Calculated properties

the aqueous cleavage of the Si-Br bond of SiH2(SiH3)-Br (a cluster model of silicon after a halogen's etch) by HF2⁻, 3 further explicit waters, etchant at 1 mol/L, associative path
functional: PBE0-D3(BJ)/SMD//B3LYP-D4
remark: this method missed its lab check; the change with temperature is unreliable; rough, as its top isn't a saddle
common logarithm of the transition-state theory (TST) rate per bond per second in 1 molar etchant at 80 °C: 6.6

clean (010) face of orthorhombic NiSi (Pnma, shortest axis b), C atom (in C3NiO3; bonded to O and Ni; one of 2 alike) of reacted Ni(CO)4 (split into C3NiO3 (on Ni and Si) and CO (on Ni)), surface coverage 0.89 nm⁻²
functional: r2SCAN ΔSCF on r2SCAN+rVV10 geometries
remark: not checked against measurements; the thin slab distorts; the surface is metastable, as it has a lower form; other products may be lower
C 1s core-electron binding energy shift (ΔCEBE) from the C with bonded neighbours O and Ni in Ni(CO)4 vapour, once the pre-adsorption work function is added to the surface value: -3.06 eV
initial-state part of the C 1s shift (relative to C bonded to O and Ni in gaseous Ni(CO)4, after adding the adsorbate-free surface's work function): -0.04 eV
final-state (screening) part of the C 1s shift (relative to C bonded to O and Ni in gaseous Ni(CO)4, after adding the adsorbate-free surface's work function): -3.02 eV

gaseous InCl(NMe3)⁻, doublet, anion of: chloro(trimethylamine)indium
functional: ωB97X-D3(BJ)
In Hirshfeld charge: -0.42 e
Cl Hirshfeld charge: -0.51 e
Hirshfeld charge on the trimethylamine ligand: -0.08 e
spin population (Hirshfeld) of the indium atom: 0.86
spin population (Hirshfeld) of the chlorine atom: 0.04
Hirshfeld spin population on the trimethylamine ligand: 0.1

underdense amorphous InGaZnO4 of density 4.75 g/cm³, In atom (bonded to 4 O; 3.67 Å from the defect) at an O vacancy (charge +2; the missing O was bonded to 1 In and 2 Ga; nearest metals Ga at 1.9 Å, Ga at 2.0 Å, In at 2.4 Å, Ga at 3.3 Å and Ga at 3.5 Å)
functional: r²SCAN
remark: such values missed their lab check, which had only other elements; a learned potential made the glass; the sign means little, as η is near 1
¹¹⁵In quadrupolar coupling constant C_Q: 358 MHz
asymmetry parameter of the nuclear quadrupole interaction: 0.90

2H-WS2 (P63/mmc), Er_W
functional: DD-RSH-CAM
remark: the carriers may be the host's own; this method missed its lab check; 4f levels left out
ε(-/2-) − E_v: 0.97 eV
E_c − ε(-/2-): 0.65 eV

pseudomorphic Mo on bare TiN(100)
functional: PBEsol
remark: the same calculation in r2SCAN+rVV10 missed its lab check on wetting
incremental formation energy per atom of layer 1 vs. unstrained bulk metal (negative values indicate wetting): 1.68 eV
energy change per atom on transferring metal from its unstrained bulk to monolayer 2: -0.26 eV
energy change per atom on transferring metal from its unstrained bulk to monolayer 3: 0.25 eV
change in surface free energy from the first ML at 0 K, with the metal chemical potential set to the bulk metal: 3.02 J m-2
adsorption energy per atom of the first monolayer, free-atom reference (positive = exothermic): 5.44 eV

disordered RuO2 layer on Ru(0001), with 3.8 OH per nm² (a model of ruthenium's native oxide), reaction MoCl5 → MoCl4* + Cl* at a full inhibitor layer of (dimethylamino)trimethylsilane (bound by SiMe3(NMe2) + H* → SiC3H9* + C2H7N; 2.5 per nm²), 1.57 nm² cell
functional: r2SCAN+rVV10
remark: one patch of a glass that a learned potential made
r‡(Mo–Cl) for the reacting atoms: 3.19 Å
r‡(Cl–Ru) for the reacting atoms: 2.47 Å

H interstitial in an amorphous Ga-Zn mixed oxide (Ga:Zn = 5:1 by moles of metal), 174-atom supercell, sample 2, E_F at the CBM, referenced to ½H2
functional: DD-PBE0
remark: a learned potential made the glass; not checked against measurements; includes a lasting rearrangement of the glass
defect formation energy at the lowest-energy site (q = -1, OH beside two trapped electrons): -0.67 eV

gaseous TiCl(NMe2)⁻, doublet, anion of: chloro(dimethylamido)titanium
functional: ωB97X-D3(BJ)
remark: a ground state's spin is unsure
Ti Hirshfeld charge: -0.18 e
Cl Hirshfeld charge: -0.40 e
Hirshfeld (stockholder) charge on the dimethylamido moiety: -0.42 e
spin population (Hirshfeld) of the titanium atom: 1.04
spin population (Hirshfeld) of the chlorine atom: 0.00
sum of Hirshfeld atomic spin populations over the dimethylamido ligand: -0.04

anatase TiO2 with 1 Ge for Ti in 16 formula units, stress-free
functional: LDA
remark: the same calculation in r2SCAN+rVV10 missed its lab check; these methods wrongly put other TiO2 phases below rutile
total energy referenced to the rutile polymorph: -21.3 meV per formula unit

tetragonal molybdenum nitride (Mo2N) (I41/amd), Cu_i
functional: PBEsol on r2SCAN geometries
remark: not checked against measurements; the host's order may not be its lowest; the perfect host can distort, which makes this less sure; a lower, rearranged form of the interstitial may be missing
solution energy of Cu relative to bulk Cu: 2.95 eV

germanium-doped Hf0.5Zr0.5O2, monoclinic P21/c polymorph, 3.12% cation-site doping, fully relaxed Zr16Hf15GeO64 supercell, one special quasi-random structure
functional: PBEsol
remark: not checked against measurements
calculated energy band gap (counting any defect levels): 3.51 eV